## 4H-silicon carbide, Fe interstitial (Fe_i), 4H polytype, charge +1, spin 3/2, about C3v symmetry, nucleus: Si with 4 C at 1.86 to 1.94 Å and 1 Fe at 2.48 Å, 2.48 Å from the atom with the most spin, mean of 3 alike
DD-PBE0 on HSE06 geometries results
remark: the isotropic part lacks core polarization
isotropic ²⁹Si hyperfine coupling a: -4.98 MHz
axial ²⁹Si hyperfine coupling b (A∥ = a + 2b): 0.71 MHz

## dissociation of ClNO2 into ClNO and O in the gas phase
PBE0-D3(BJ)//ωB97X-D3(BJ) results
remark: not checked against measurements
bond dissociation energy at 0 K: 3.20 eV